Calculations on FePt2Ni3 (space group P4/mmm, No. 123) with DFT (PBEsol) (remark: doubtful) yield a shear modulus (Hill average) of 95.27 GPa, a Young's modulus (Hill average) of 252.1 GPa, an elastic constant C11 of 402.7 GPa, an elastic constant C12 of 135.7 GPa, an elastic constant C13 of 194.8 GPa and an elastic constant C33 of 288.0 GPa. Calculations on SnSi2CGe2 (space group Cm, No. 8) with PET-MAD-S 1.6 (machine-learned potential) yield a shear modulus (Hill average) of 52.31 GPa, a Young's modulus (Hill average) of 131.9 GPa, a Poisson's ratio (Hill average) of 0.261, a Vickers hardness (empirical estimate) of 7.898 GPa, a longitudinal speed of sound in a polycrystal of 5.742 km/s and a transverse speed of sound in a polycrystal of 3.264 km/s. Calculations on defect chalcopyrite ZnAl2Se4 with DFT (r2SCAN) yield a shear modulus (Hill average) of 27.47 GPa, a Young's modulus (Hill average) of 68.43 GPa, an elastic constant C11 of 65.91 GPa, an elastic constant C12 of 30.97 GPa, an elastic constant C13 of 35.01 GPa and an elastic constant C33 of 70.01 GPa. Calculations on KNa3H4 (space group Pm-3m) with DFT (PBE) yield a shear modulus (Hill average) of 15.65 GPa, a Young's modulus (Hill average) of 37.24 GPa, an energy of mixing from NaH and KH in the Fm-3m structure of 48.39 meV/atom, a Poisson's ratio (Hill average) of 0.190, a longitudinal speed of sound in a polycrystal of 5.388 km/s and a transverse speed of sound in a polycrystal of 3.333 km/s. With PET-OMat-S (machine-learned potential), we obtain for Cd6S3Te2Se (space group P31m, No. 157) a shear modulus (Hill average) of 14.29 GPa, a Young's modulus (Hill average) of 38.67 GPa, a highest zone-centre vibration of the computed cell of 245.0 cm⁻¹, an energy of mixing from Cd2SSe and Cd2STe in the P3m1 structure of -0.353 meV/atom, a Poisson's ratio (Hill average) of 0.353 and a longitudinal speed of sound in a polycrystal of 3.514 km/s. With DFT (PBE), we obtain for ilmenite-type LiTaO3 (space group R-3) a shear modulus (Hill average) of 31.24 GPa, a Young's modulus (Hill average) of 83.41 GPa, an elastic constant C11 of 219.5 GPa, an elastic constant C12 of 106.9 GPa, an elastic constant C13 of 16.41 GPa and an elastic constant C33 of 115.7 GPa. Measurements on LiTaO3 (R3c) find a Young's modulus of 200 GPa (approximate value). Measurements on LiTaO3 (trigonal, R3c) find a shear modulus of 92.02 GPa (298 K, Hill average of single-crystal elastic constants). With MACE-MPA-0 (machine-learned potential), we obtain for MnFe2Ni9 (space group P-3m1, No. 164) a shear modulus (Hill average) of 100.9 GPa, a Young's modulus (Hill average) of 260.2 GPa, an elastic constant C11 of 361.3 GPa, an elastic constant C12 of 139.4 GPa, an elastic constant C13 of 116.7 GPa and an elastic constant C33 of 380.9 GPa. With PET-OMat-S (machine-learned potential), we obtain for Zr4Sc2GaTe2 (space group Amm2, No. 38) a shear modulus (Hill average) of 48.98 GPa, a Young's modulus (Hill average) of 125.5 GPa, a highest zone-centre vibration of the computed cell of 268.6 cm⁻¹, an energy of mixing from Sc6GaTe2 and Zr6GaTe2 in the P-62m structure of 10.93 meV/atom, a Poisson's ratio (Hill average) of 0.282 and a longitudinal speed of sound in a polycrystal of 4.953 km/s. With PET-OMat-S (machine-learned potential), we obtain for Ti4CrWN6 (space group C2/m) a shear modulus (Hill average) of 115.0 GPa, a Young's modulus (Hill average) of 300.5 GPa, a highest zone-centre vibration of the computed cell of 584.7 cm⁻¹, a Poisson's ratio (Hill average) of 0.306, a longitudinal speed of sound in a polycrystal of 7.463 km/s and a transverse speed of sound in a polycrystal of 3.943 km/s. Calculations on SnGe3Si8 (space group Cm) with PET-OMat-S (machine-learned potential) yield a shear modulus (Hill average) of 49.46 GPa, a Young's modulus (Hill average) of 121.2 GPa, a Poisson's ratio (Hill average) of 0.226, a Vickers hardness (empirical estimate) of 7.469 GPa, a longitudinal speed of sound in a polycrystal of 6.328 km/s and a transverse speed of sound in a polycrystal of 3.767 km/s. With PBE+D4, we obtain for ordered AlAs0.5Sb0.5 (space group Cm, No. 8) a shear modulus (Hill average) of 34.87 GPa and a Young's modulus (Hill average) of 88.00 GPa. Calculations on InGa2AlO6 (space group R3) with SevenNet-l3i5 (machine-learned potential) yield a shear modulus (Hill average) of 81.29 GPa, a Young's modulus (Hill average) of 213.0 GPa, an elastic constant C11 of 332.6 GPa, an elastic constant C12 of 153.8 GPa, an elastic constant C13 of 107.4 GPa and an elastic constant C33 of 294.1 GPa.